{"compound": "aluminium (Al)", "space_group": "I4/mmm", "system": "substitutional Zn, sublattice concentration 1/36", "method": "LDA", "remark": "doubtful: it includes the strain energy of another functional's geometry", "substitution energy [eV]": 0.17}
{"compound": "Hf3ZrNb4N8", "space_group": "P-6m2", "system": "neutral Zr-on-Hf antisite, 32-atom cell", "method": "WC", "density of states within about 0.4 eV of the Fermi level [states/eV per atom]": 0.364}
{"compound": "TaNbC2", "space_group": "P-6m2", "system": "neutral Nb-on-Ta antisite, 32-atom cell", "method": "LDA", "density of states within about 0.4 eV of the Fermi level [states/eV per atom]": 0.385}
{"compound": "cubic strontium titanium trioxide", "method": "SCAN", "theoretical widest gap near the Fermi level [eV]": 2.296, "theoretical gap between filled and empty levels [eV]": 2.296, "experimental value": "band gap 3.2 eV (bulk)"}
{"compound": "SnPbSi2Ge4", "space_group": "Pm", "method": "PET-MAD-S 1.6 (machine-learned potential)", "formation energy [eV per atom]": 0.15}
{"compound": "SrPd2Ge2", "space_group": "I4/mmm", "system": "(100) surface, 6.6 Å film", "method": "PBEsol", "density of states within about 0.2 eV of the Fermi level [states/eV per atom]": 0.462}
{"compound": "PdNiGeSi", "space_group": "Pmc21", "method": "PBE", "density of states within about 0.2 eV of the Fermi level [states/eV per atom]": 0.267}
{"compound": "Sr3P4 (010) surface", "space_group": "Fdd2", "system": "film thickness 8.6 Å", "method": "r2SCAN", "ionization energy [eV]": 3.24}